Formula & Symmetry & System & Theory & Remark & Result \\
\hline
reaction Co(CO)4* → Co(CO)3* + CO* on Si-terminated CoSi2(111) precovered with 3.6 CO per nm² & - & surface cell area 1.12 nm² & harmonic transition-state theory on r²SCAN+rVV10//rev-vdW-DF2 & the same calculation in rev-vdW-DF2 missed its lab check on clean surfaces' barriers; the barrier may be far too high, as the top wasn't joined to the reactant; no saddle, as the path falls straight to the products; may be too fast, as any rise to the separated fragments isn't counted & log10(kf/s⁻¹) at 200 °C 8.7; log10(kf/s⁻¹) at 300 °C 9.4; log10(kf/s⁻¹) at 400 °C 10.0; common logarithm of the reaction probability per surface collision from the gas phase at 300 °C, layer blocking not included 0.0 \\
4H-SiC & - & copper atom occupying a carbon lattice site, Wyckoff 2a site, 4-fold coordinated by Si, mean neighbour distance 1.89 Å & HSE06 & this method missed its lab check on levels & ZPL energy for hole capture by the 0 charge state 1.80 eV; Franck–Condon shift for hole capture at charge 0 0.46 eV; avg. phonon energy (h⁺ capture at q = 0) 69 meV; Huang–Rhys factor (lower bound) for hole capture in the 0 charge state 6.7; classical NMP hole-capture barrier (initial charge state 0) 0.96 eV; emission maximum assuming radiative hole capture by a center of charge 0 1.34 eV \\
4-monolayer MoSe2 film in the AbA/BcB/CaC/AbA configuration & - & stacking sequence read from the bottom up, capital letters denote anions & r²SCAN+rVV10 & not checked against measurements & layer-resolved CBM weight (layer 1, numbered bottom to top) 28 %; layer-resolved CBM weight (layer 2, numbered bottom to top) 42 %; layer-resolved CBM weight (layer 3, numbered bottom to top) 24 %; layer-resolved CBM weight (layer 4, numbered bottom to top) 6 % \\
thiophene adsorbed on fluorinated monoclinic HfO2(-111), with 18.3 F per nm² & - & coverage 0.76 per nm², intact & r²SCAN+rVV10 & not checked against measurements; the surface is metastable, as it has a lower form; a bond of the surface opens & adsorption energy (negative if bound) -0.63 eV \\
cubic IrAl & #221 & isolated 3.03 nm thick (111) slab, thickness 35 atomic layers, two Al-terminated surfaces, T = 300 K, I ∥ [1-21] & r2SCAN & not checked against measurements & ballistic electrical conductance per unit width with a rigid -0.2 eV shift of the Fermi level 13.3 G₀/nm; ballistic electrical conductance per unit width with a rigid -0.1 eV shift of the Fermi level 12.2 G₀/nm; ballistic electrical conductance per unit width with a rigid +0.1 eV shift of the Fermi level 11.7 G₀/nm; ballistic electrical conductance per unit width with a rigid +0.2 eV shift of the Fermi level 11.4 G₀/nm \\
gas-phase dissociative electron attachment e⁻ + Zn(NHtBu) → Zn + NHtBu⁻ & - & - & B2GP-PLYP-D3(BJ)//ωB97X-D3(BJ) & not checked against measurements & thermochemical reaction threshold ΔE(0 K) 0.09 eV \\
alpha-Ta2C & - & after r2SCAN structural relaxation & r²SCAN + SOC + Boltzmann transport with a constant mean free path & the same calculation in r2SCAN missed its lab check & apparent carrier concentration from the magnitude of the mean Hall coefficient at 295 K 0.261 ×10²² cm⁻³; ratio of Hall mobility to mean free path (in nm) at 295 K 7.84 cm²/Vs \\
one F atom filling a single Ni vacancy 3.3 Å beneath the Ni/Si-terminated (010) facet of NiSi & - & axis convention b < a < c, F relaxes away from the substitutional site & BEEF-vdW on rescaled rev-vdW-DF2 geometries & the same calculation in rev-vdW-DF2 missed its lab check on pure metals & formation energy of substitutional F on the Ni site, with μ_F from gas-phase HF − ½ H2 and μ_Ni from ferromagnetic bulk Ni 3.27 eV; E_segr from a like site at 5.0 Å depth to this site (negative if exothermic) -0.15 eV \\
Si adatom on MnP-structured IrSi(010) with mixed Ir–Si termination & - & bulk-terminated surface & r²SCAN + transition-state theory with r²SCAN vibrations & this method missed its lab check on pure metals' adatoms; the perfect crystal would probably distort at 0 K; this ideal face wouldn't be stable in equilibrium; the crystal distorts easily, so it may depend on the cell & base-10 logarithm of the defect diffusion coefficient (cm²/s) parallel to [100] at 300 °C -9.7 \\
gas-phase ion-pair formation e⁻ + Si(vinyl)F2 → SiF2⁻ + C2H3⁺ + e⁻ & - & - & B2GP-PLYP-D3(BJ)//ωB97X-D3(BJ) & not checked against measurements & thermochemical reaction threshold ΔE(0 K) 10.45 eV \\
P63mc ZnO containing 1.2×10²¹ cm⁻³ of In_Zn substitutional defects (2.78% of Zn sites) & - & neutral dopants in a periodic supercell, undoped r2SCAN lattice parameters, without SOC & TASK on r²SCAN geometries & the same calculation in HSE06 missed its lab check & computed doping-induced band gap change between the host-like band edges -0.189 eV \\
wurtzite-type GaN with calcium substituted on 8.33% and silicon on 8.33% of the cation sites & - & 0 GPa, one Ga40Ca4Si4N48 quasirandom supercell, spatially uniform +P to −P switching through P6_3/mmc & HSE06 on r²SCAN+rVV10 geometries & - & computed VBM–CBM gap (at the transition state) 2.7 eV \\
hydroxylated w-ZnO(0001) with a bridging OH coverage of 5.6 nm⁻² & - & W atom (in F5W; bonded to 5 F, and to 2 O of the surface) of the adsorbed product of the step O-H* + WF6 → O-WF5* + HF, θ = 0.92 nm⁻² & HSE06 ΔSCF on r²SCAN+rVV10 geometries & its lab check passed, but had no case like this; the slab has an unscreened polarization field; the slab's own field lowers the top's lines by roughly 0.2 eV against the substrate's; its calibration, in a metal, may not carry over; the product may have lower forms; less sure, as electrons probably drifted into a level that the hole pulls down; functionals disagree widely; less sure for a transition metal in a compound & W 4f7/2 core ionization energy (relative to the vacuum level of the surface with no adsorbate, calibrated using one experimental peak) 40.06 eV \\
Si42C10O64 model of amorphous silicon oxycarbide containing 9 at.% carbon and no hydrogen & - & one CO2 molecule, at the diffusion bottleneck of one model cell, within a ring of 6 silicon, 2 carbon and 4 oxygen atoms, centred 1.61 Å from the nearest atom of the undistorted glass, with a closest contact of 2.32 Å between O and O & r²SCAN+rVV10 & not checked against measurements; the glass is a bond-switching model; for the intact gas, which may also react with the glass & gas permeation barrier, taken as the maximum insertion energy along the easiest path through the glass with respect to the free gas 2.92 eV; migration barrier from the lowest-energy site to the highest saddle point on the most favorable path through the glass 3.47 eV; ZPE correction to the activation energy of permeation 0.06 eV \\
a-InGaZnO4 model prepared by cooling at 270 K/ps & - & In atom (bonded to 5 O; 3.35 Å from the defect) at an O vacancy (charge 0; the missing O was bonded to 2 Ga and 1 Zn; nearest metals Zn at 1.6 Å, Ga at 1.8 Å, Ga at 1.8 Å, Zn at 3.2 Å and In at 3.4 Å) & r2SCAN & such values missed their lab check, which had only other elements; a learned potential made the glass & ¹¹⁵In quadrupolar coupling constant C_Q 187 MHz; electric field gradient asymmetry parameter 0.85 \\
reaction Mo((CH3)3CN)2(N(CH3)2)2* → Mo((CH3)3CN)(N(CH3)2)2* + (CH3)3CN* on Mo(110) precovered with 9.1 NH per nm² & - & surface cell area 1.75 nm² & r²SCAN+rVV10//rev-vdW-DF2 & the same calculation in rev-vdW-DF2 missed its lab check on clean surfaces' barriers; it may split as it lands; the layer rearranges into a higher form than its reference, and a lower one may exist & ETS − EIS, with the adsorbed reactant as initial state 0.93 eV \\